a-InGaZnO4 (cooling rate 3 K/ps), In atom (with a share of the trapped electrons; neighbours O at 2.15, 2.17, 2.17, 2.21 and 2.38 Å; nearest metal Ga at 2.53 Å; 4.04 Å from the defect) at interstitial H (charge -1; as a hydroxyl; nearest metals Ga at 2.4 Å, Ga at 2.4 Å, Zn at 2.5 Å, In at 3.1 Å and In at 3.2 Å) by r²SCAN (remark: a learned potential made the glass; metals trap two of the electrons, and in HSE06 such forms are almost never as stable as charge +1; includes a lasting rearrangement of the glass) => gain ΔN_s in sphere-integrated s-state occupation, referenced to the same atom in the defect-free system 0.12